intermetallic Mg2AuAg in P4/mmm, neutral antisite Mg on the Au sublattice, supercell of 32 atoms by DFT-r2SCAN -> average outward breathing displacement of the defect's nearest neighbours 0.112 angstrom, largest displacement of a host atom 0.168 angstrom
IrPt4Ni5 in P4/mmm, (110) surface, 7.6 Å film by DFT-r2SCAN -> net magnetic moment μ 0.7 μ_B/atom